{"formula": "trigonal Co5Ir2Ni3", "sg": "P3m1, no. 156", "xc": "PET-OMat-S (machine-learned potential)", "lowest optical phonon at the zone centre (negative if imaginary) [cm⁻¹]": 37.32}
{"formula": "monoclinic SbAsTe3", "sg": "P21/m, no. 11", "xc": "HSE12", "theoretical band gap [eV]": 0.62}
{"formula": "cubic sodium tetraselenoantimonate", "case": "at 6 GPa", "xc": "DFT-PBEsol", "remark": "doubtful", "mean electronic relative permittivity": 8.574, "long-wavelength refractive index (mean over directions)": 2.928}
{"formula": "monoclinic NiW3Al2", "sg": "C2, no. 5", "case": "at 8 GPa", "xc": "DFT-HSE06", "density of states within about 0.2 eV of the Fermi level [states/eV per atom]": 0.454}
{"formula": "monoclinic MgGeAl2In2O8", "sg": "Cm, no. 8", "xc": "DD-r2SCANH", "theoretical band gap [eV]": 3.71}
{"formula": "rhombohedral Sc2GeO4", "sg": "R-3m, no. 166", "case": "at 4.5 GPa", "xc": "PET-MAD-S 1.6 (machine-learned potential)", "volume [Å³ per atom]": 12.2}
{"formula": "InGa4P2As3", "sg": "Imm2", "case": "-1% uniaxial strain along [010]", "xc": "DFT-HSE06", "lattice constant a [Å]": 4.000, "lattice constant b [Å]": 19.89, "lattice constant c [Å]": 5.681, "density [g/cm³]": 5.000, "mean distance to the nearest neighbour [Å]": 2.414, "shortest distance from As to its first shell of neighbours [Å]": 2.442}
{"formula": "triclinic GaAlZn2Ag2Se6", "sg": "P1, no. 1", "xc": "DFT-PBEsol", "remark": "without LO-TO splitting", "top optical phonon [cm⁻¹]": 372}
{"formula": "tetragonal carbon dioxide (CO2)", "sg": "P42/mnm, no. 136", "case": "at 1 GPa", "xc": "PBEsol0", "theoretical band gap [eV]": 9.05}
{"formula": "monoclinic Fe2RhIr5Zr8", "sg": "Cm, no. 8", "xc": "DFT-r2SCAN", "energy of formation [eV per atom]": -0.65}
{"formula": "tetragonal InAgIrMg", "sg": "P-42m, no. 111", "xc": "DFT-PBEsol", "volume [Å³ per atom]": 16.8}
{"formula": "triclinic CuY3Se6", "sg": "P-1, no. 2", "xc": "N12", "elastic Debye temperature [K]": 218.8}
{"formula": "Sn2Si7C", "sg": "R3m", "xc": "revTPSS", "remark": "doubtful: it includes the strain energy of another functional's geometry", "energy of formation [eV per atom]": 0.22}
{"formula": "SnZrO3", "sg": "P4mm", "case": "-1% uniaxial strain along [110]", "xc": "rSCAN", "theoretical smallest direct gap [eV]": 2.434}
{"formula": "monoclinic Mo4MgCa3O16", "sg": "C2, no. 5", "case": "applied [001]–[010] shear of +1.5%", "xc": "DFT-PBEsol", "hole mass (harmonic mean over directions) [m_e]": 3.081, "energy relative to the unstrained cell [meV/atom]": -0.155, "shear stress [GPa]": -0.196}
{"formula": "Sc2Sb4O8BrCl", "sg": "I4/mmm", "xc": "TASK", "hole mass (harmonic mean over directions) [m_e]": 0.721}